Within DFT (r2SCAN), an O atom (neighbours Zn at 1.99 Å (which has 4 O), In at 2.18 Å (6 O), In at 2.20 Å (5 O), In at 2.20 Å (5 O); 2.79 Å from the defect) at an O vacancy holding one H (charge +1; as H on metal; the missing O was bonded to 3 In and 1 Zn; nearest metals Zn at 1.8 Å, In at 2.2 Å, In at 2.3 Å, In at 2.5 Å and In at 3.6 Å) in a-In–Ga–Zn–O with cation ratio In:Ga:Zn = 5:1:3 (remark: such values missed their lab check; a learned potential made the glass; the sign means little, as η is near 1) is found to have an electric quadrupole coupling constant C_Q of the O-17 nucleus of -1.49 MHz and a quadrupolar asymmetry parameter ηQ of 0.94.
An O atom (bonded to 2 Ga and 1 Zn; 2.99 Å from the defect) at an O vacancy holding one H (charge +1; as H on metal; the missing O was bonded to 2 Ga and 1 Zn; nearest metals Ga at 1.8 Å, Ga at 2.1 Å, Ga at 3.2 Å, Zn at 3.4 Å and Zn at 3.4 Å) in amorphous In-Ga-Zn oxide (In:Ga:Zn = 1:1:2) was studied in HSE06 on r2SCAN geometries (remark: such values missed their lab check; a learned potential made the glass; includes a lasting rearrangement of the glass), where its electric quadrupole coupling constant C_Q of the O-17 nucleus equals 5.20 MHz.
Within DFT (r2SCAN), an O atom (bonded to 1 In and 2 Ga; 2.74 Å from the defect) at interstitial H (charge -1; as a hydroxyl; nearest metals Ga at 2.3 Å, Ga at 2.4 Å, Ga at 3.0 Å, Ga at 3.0 Å and Ga at 3.1 Å) in amorphous InGaZnO4 of low density (5.53 g/cm³) (remark: such values missed their lab check; a learned potential made the glass; metals trap two of the electrons, and in HSE06 such forms are almost never as stable as charge +1; includes a lasting rearrangement of the glass) is found to have an electric quadrupole coupling constant C_Q of the O-17 nucleus of 5.26 MHz and a quadrupolar asymmetry parameter ηQ of 0.48.
An O atom (bonded to 3 In at 2.05 to 2.09 Å) (the higher in coupling of 2 such) in amorphous In₂O₃ (defect-free, quenched sample 2) was studied in DFT (r2SCAN) (remark: such values missed their lab check; a learned potential made the glass), where its electric quadrupole coupling constant C_Q of the O-17 nucleus equals 5.90 MHz and its quadrupolar asymmetry parameter ηQ equals 0.56.
An O atom (bonded to 2 In and 1 Ga; 3.66 Å from the defect) at an O vacancy (charge +2; the missing O was bonded to 2 In and 2 Ga; nearest metals In at 2.1 Å, Ga at 2.4 Å, Ga at 2.5 Å, In at 2.5 Å and Ga at 3.6 Å) in amorphous In-Ga oxide (In:Ga = 1:2) was studied in HSE06 on r2SCAN geometries (remark: such values missed their lab check; a learned potential made the glass), where its electric quadrupole coupling constant C_Q of the O-17 nucleus equals 3.89 MHz.
Within HSE06 on r2SCAN geometries, an O atom (bonded to 3 Ga; 3.12 Å from the defect) at an O vacancy holding one H (charge -1; as H on metal; the missing O was bonded to 2 Ga and 1 Zn; nearest metals Zn at 1.9 Å, Ga at 2.0 Å, Ga at 2.7 Å, Ga at 3.2 Å and In at 3.4 Å) in a-In–Ga–Zn–O with cation ratio In:Ga:Zn = 1:3:2 (remark: such values missed their lab check; a learned potential made the glass; metals trap two of the electrons, and in HSE06 such forms are almost never as stable as charge +1) is found to have an electric quadrupole coupling constant C_Q of the O-17 nucleus of 5.35 MHz.
An O atom (bonded to 2 In and 2 Zn; 3.20 Å from the defect) at an O vacancy holding one H (charge -1; as H on metal; the missing O was bonded to 1 In and 2 Zn; nearest metals Zn at 1.9 Å, Zn at 2.2 Å, In at 2.4 Å, In at 2.8 Å and Zn at 3.1 Å) in a-In–Ga–Zn–O with cation ratio In:Ga:Zn = 2:1:3 was studied in HSE06 on r2SCAN geometries (remark: such values missed their lab check; a learned potential made the glass; it may ionize in a larger cell; metals trap two of the electrons, and in HSE06 such forms are almost never as stable as charge +1), where its electric quadrupole coupling constant C_Q of the O-17 nucleus equals 3.95 MHz.
An O atom (bonded to 1 In, 2 Ga and 1 Zn at 1.86 to 2.25 Å) in a-In–Ga–Zn–O with cation ratio In:Ga:Zn = 2:3:1 (defect-free, quenched sample 1) was studied in HSE06 on r2SCAN geometries (remark: such values missed their lab check; a learned potential made the glass), where its electric quadrupole coupling constant C_Q of the O-17 nucleus equals -1.99 MHz.
Within DFT (r2SCAN), an O atom (bonded to 2 In, 1 Ga and 1 Zn; 3.28 Å from the defect) at an O vacancy (charge +2; the missing O was bonded to 2 In and 2 Ga; nearest metals In at 2.2 Å, Ga at 2.2 Å, Ga at 2.3 Å, In at 2.4 Å and In at 3.0 Å) in a-In–Ga–Zn–O with cation ratio In:Ga:Zn = 3:2:1 (remark: such values missed their lab check; a learned potential made the glass; includes a lasting rearrangement of the glass; the sign means little, as η is near 1) is found to have an electric quadrupole coupling constant C_Q of the O-17 nucleus of 2.29 MHz and a quadrupolar asymmetry parameter ηQ of 0.99.
Within LAK on r2SCAN geometries, an O atom (bonded to 4 Ga at 1.88 to 2.15 Å) in amorphous Ga2O3 (defect-free, quenched sample 3) (remark: such values missed their lab check; a learned potential made the glass) is found to have an electric quadrupole coupling constant C_Q of the O-17 nucleus of 2.97 MHz.
An O atom (bonded to 3 In and 1 Ga; to 2 In and 1 Ga without the defect; 2.93 Å from the defect) at an O vacancy holding one H (charge -1; as H on metal; the missing O was bonded to 3 In and 1 Ga; nearest metals In at 1.7 Å, Ga at 2.2 Å, In at 2.2 Å, Ga at 2.5 Å and Ga at 3.5 Å) in non-crystalline In-Ga oxide of metal composition In:Ga = 2:1 was studied in HSE06 on r2SCAN geometries (remark: such values missed their lab check; a learned potential made the glass; metals trap two of the electrons, and in HSE06 such forms are almost never as stable as charge +1), where its electric quadrupole coupling constant C_Q of the O-17 nucleus equals 4.14 MHz.
Within HSE06 on r2SCAN geometries, an O atom (bonded to 2 Ga and 1 Zn; 3.49 Å from the defect) at interstitial H (charge -1; as a hydroxyl; nearest metals Ga at 2.4 Å, Zn at 2.6 Å, Zn at 2.6 Å, In at 2.8 Å and Ga at 2.9 Å) in a-In–Ga–Zn–O with cation ratio In:Ga:Zn = 2:2:1 (remark: such values missed their lab check; a learned potential made the glass; it may ionize in a larger cell; metals trap two of the electrons, and in HSE06 such forms are almost never as stable as charge +1) is found to have an electric quadrupole coupling constant C_Q of the O-17 nucleus of -4.46 MHz.
Within r2SCAN with semicore states, an O atom (bonded to 3 In and 1 Zn at 2.01 to 2.23 Å) in non-crystalline In-Zn oxide of metal composition In:Zn = 2:1 (defect-free, quenched sample 2) (remark: such values missed their lab check; a learned potential made the glass) is found to have an electric quadrupole coupling constant C_Q of the O-17 nucleus of -2.07 MHz.
An O atom (bonded to 2 Ga and 1 Zn; 3.89 Å from the defect) at interstitial H (charge -1; as a hydroxyl; nearest metals Ga at 2.5 Å, Ga at 2.5 Å, Zn at 2.5 Å, Zn at 2.6 Å and Zn at 2.8 Å) in non-crystalline Ga-Zn oxide of metal composition Ga:Zn = 1:1 was studied in HSE06 on r2SCAN geometries (remark: such values missed their lab check; a learned potential made the glass; metals trap two of the electrons, and in HSE06 such forms are almost never as stable as charge +1; the sign means little, as η is near 1), where its electric quadrupole coupling constant C_Q of the O-17 nucleus equals 5.19 MHz.
Within LAK on r2SCAN geometries, an O atom (bonded to 2 In and 1 Zn; 3.71 Å from the defect) at an O vacancy holding one H (charge +1; as H on metal; the missing O was bonded to 3 In and 1 Zn; nearest metals Zn at 2.1 Å, In at 2.1 Å, In at 2.6 Å, In at 3.1 Å and In at 3.2 Å) in non-crystalline In-Zn oxide of metal composition In:Zn = 1:2 (remark: such values missed their lab check; a learned potential made the glass) is found to have an electric quadrupole coupling constant C_Q of the O-17 nucleus of 3.83 MHz.
An O atom (bonded to 3 Ga at 1.89 to 1.97 Å) in amorphous In-Ga oxide (In:Ga = 1:5) (defect-free, quenched sample 1) was studied in r2SCAN with semicore states (remark: such values missed their lab check; a learned potential made the glass), where its electric quadrupole coupling constant C_Q of the O-17 nucleus equals 7.24 MHz.
An O atom (bonded to 3 In and 1 Zn; to 3 In without the defect; 2.49 Å from the defect) at an O vacancy holding one H (charge -1; as H on metal; the missing O was bonded to 3 In; nearest metals Ga at 1.6 Å, In at 2.1 Å, In at 2.1 Å, In at 2.2 Å and In at 3.9 Å) in amorphous In-Ga-Zn oxide (In:Ga:Zn = 10:1:1) was studied in HSE06 on r2SCAN geometries (remark: such values missed their lab check; a learned potential made the glass; it may ionize in a larger cell; metals trap two of the electrons, and in HSE06 such forms are almost never as stable as charge +1; the sign means little, as η is near 1), where its electric quadrupole coupling constant C_Q of the O-17 nucleus equals 2.24 MHz.
An O atom (bonded to 2 In and 1 Ga; 3.00 Å from the defect) at an O vacancy (charge +2; the missing O was bonded to 3 In; nearest metals In at 2.6 Å, In at 2.6 Å, In at 2.7 Å, In at 3.1 Å and In at 3.5 Å) in a-In–Ga–Zn–O with cation ratio In:Ga:Zn = 3:1:1 was studied in HSE06 on r2SCAN geometries (remark: such values missed their lab check; a learned potential made the glass), where its electric quadrupole coupling constant C_Q of the O-17 nucleus equals 5.02 MHz.
An O atom (bonded to 1 In, 1 Ga and 1 Zn at 1.84 to 2.12 Å) in a-In–Ga–Zn–O with cation ratio In:Ga:Zn = 4:1:1 (defect-free, quenched sample 2) was studied in r2SCAN with semicore states (remark: such values missed their lab check; a learned potential made the glass), where its electric quadrupole coupling constant C_Q of the O-17 nucleus equals 5.53 MHz.
An O atom (bonded to 2 Ga and 1 Zn; 3.09 Å from the defect) at interstitial H (charge -1; as a hydroxyl; nearest metals Zn at 2.5 Å, In at 2.7 Å, Ga at 2.7 Å, Ga at 2.9 Å and Ga at 3.0 Å) in amorphous In-Ga-Zn oxide (In:Ga:Zn = 2:1:2) was studied in DFT (r2SCAN) (remark: such values missed their lab check; a learned potential made the glass; it may ionize in a larger cell; metals trap two of the electrons, and in HSE06 such forms are almost never as stable as charge +1; includes a lasting rearrangement of the glass), where its electric quadrupole coupling constant C_Q of the O-17 nucleus equals 4.60 MHz and its quadrupolar asymmetry parameter ηQ equals 0.46.
Within LAK on r2SCAN geometries, an O atom (bonded to 2 In and 1 Zn at 2.01 to 2.14 Å) in a-In–Ga–Zn–O with cation ratio In:Ga:Zn = 2:1:1 (defect-free, quenched sample 6) (remark: such values missed their lab check; a learned potential made the glass) is found to have an electric quadrupole coupling constant C_Q of the O-17 nucleus of -3.32 MHz.
An O atom (bonded to 3 In and 1 Ga at 1.92 to 2.28 Å) in non-crystalline In-Ga oxide of metal composition In:Ga = 1:1 (defect-free, quenched sample 1) was studied in HSE06 on r2SCAN geometries (remark: such values missed their lab check; a learned potential made the glass), where its electric quadrupole coupling constant C_Q of the O-17 nucleus equals 4.16 MHz.
Within HSE06 on r2SCAN geometries, an O atom (bonded to 1 In and 2 Ga; 2.29 Å from the defect) at an O vacancy holding one H (charge -1; as H on metal; the missing O was bonded to 2 In, 1 Ga and 1 Zn; nearest metals Zn at 1.9 Å, Ga at 2.0 Å, In at 2.1 Å, In at 2.4 Å and Ga at 3.4 Å) in a-In–Ga–Zn–O with cation ratio In:Ga:Zn = 3:1:2 (remark: such values missed their lab check; a learned potential made the glass; it may ionize in a larger cell; metals trap two of the electrons, and in HSE06 such forms are almost never as stable as charge +1) is found to have an electric quadrupole coupling constant C_Q of the O-17 nucleus of -4.76 MHz.
An O atom (bonded to 2 In, 1 Ga and 1 Zn; 3.89 Å from the defect) at interstitial H (charge +1; as a hydroxyl; nearest metals Ga at 2.4 Å, In at 2.6 Å, In at 2.7 Å, In at 2.9 Å and In at 3.0 Å) in a-In–Ga–Zn–O with cation ratio In:Ga:Zn = 1:2:1 was studied in LAK on r2SCAN geometries (remark: such values missed their lab check; a learned potential made the glass), where its electric quadrupole coupling constant C_Q of the O-17 nucleus equals 1.28 MHz.
Within DFT (r2SCAN), an O atom (bonded to 1 In and 3 Zn; 2.58 Å from the defect) at an O vacancy holding two H (charge 0; as two H on metals; the missing O was bonded to 4 In; nearest metals In at 2.1 Å, In at 2.2 Å, In at 2.2 Å, In at 2.3 Å and Zn at 3.5 Å) in amorphous In-Zn oxide (In:Zn = 1:1) (remark: such values missed their lab check; a learned potential made the glass) is found to have an electric quadrupole coupling constant C_Q of the O-17 nucleus of -1.14 MHz and a quadrupolar asymmetry parameter ηQ of 0.87.
An O atom (bonded to 1 In and 3 Zn; 3.83 Å from the defect) at an O vacancy (charge +2; the missing O was bonded to 1 In and 3 Zn; nearest metals Zn at 2.0 Å, Zn at 2.3 Å, In at 2.6 Å, Zn at 2.7 Å and Zn at 3.3 Å) in amorphous In-Zn oxide (In:Zn = 1:3) was studied in HSE06 on r2SCAN geometries (remark: such values missed their lab check; a learned potential made the glass), where its electric quadrupole coupling constant C_Q of the O-17 nucleus equals -1.18 MHz.
An O atom (bonded to 1 In and 3 Zn at 1.97 to 2.12 Å) in a-In–Ga–Zn–O with cation ratio In:Ga:Zn = 5:1:6 (defect-free, quenched sample 1) was studied in DFT (r2SCAN) (remark: such values missed their lab check; a learned potential made the glass), where its electric quadrupole coupling constant C_Q of the O-17 nucleus equals 3.22 MHz and its quadrupolar asymmetry parameter ηQ equals 0.13.
An O atom (of a hydroxyl; neighbours Ga at 1.89 Å (which has 4 O), Zn at 1.99 Å (4 O), Zn at 2.12 Å (5 O); H at 0.981 Å; 0.98 Å from the defect) at interstitial H (charge -1; as a hydroxyl; nearest metals Ga at 2.3 Å, Zn at 2.4 Å, Zn at 2.5 Å, Zn at 2.6 Å and Zn at 2.6 Å) in a-In–Ga–Zn–O with cation ratio In:Ga:Zn = 1:3:6 was studied in HSE06 on r2SCAN geometries (remark: such values missed their lab check; a learned potential made the glass; metals trap two of the electrons, and in HSE06 such forms are almost never as stable as charge +1; includes a lasting rearrangement of the glass; the sign means little, as η is near 1), where its electric quadrupole coupling constant C_Q of the O-17 nucleus equals 5.17 MHz and its quadrupolar asymmetry parameter ηQ equals 0.91.
Within LAK on r2SCAN geometries, an O atom (bonded to 1 In, 1 Ga and 2 Zn; 3.25 Å from the defect) at an O vacancy (charge 0; the missing O was bonded to 4 Zn; nearest metals Zn at 1.5 Å, Zn at 1.8 Å, Zn at 1.9 Å, Zn at 2.8 Å and Zn at 3.3 Å) in a-In–Ga–Zn–O with cation ratio In:Ga:Zn = 1:1:4 (remark: such values missed their lab check; a learned potential made the glass) is found to have an electric quadrupole coupling constant C_Q of the O-17 nucleus of -2.62 MHz.
An O atom (bonded to 1 In and 2 Ga at 1.85 to 2.19 Å) in a-In–Ga–Zn–O with cation ratio In:Ga:Zn = 4:2:3 (defect-free, quenched sample 5) was studied in LAK on r2SCAN geometries (remark: such values missed their lab check; a learned potential made the glass), where its electric quadrupole coupling constant C_Q of the O-17 nucleus equals 4.46 MHz.
An O atom (bonded to 2 Ga and 1 Zn; 2.30 Å from the defect) at interstitial H (charge -1; as a hydroxyl; nearest metals Zn at 2.4 Å, Ga at 2.4 Å, Ga at 2.9 Å, Ga at 3.1 Å and Ga at 3.6 Å) in non-crystalline Ga-Zn oxide of metal composition Ga:Zn = 5:1 was studied in HSE06 on r2SCAN geometries (remark: such values missed their lab check; a learned potential made the glass; metals trap two of the electrons, and in HSE06 such forms are almost never as stable as charge +1; includes a lasting rearrangement of the glass), where its electric quadrupole coupling constant C_Q of the O-17 nucleus equals 4.23 MHz.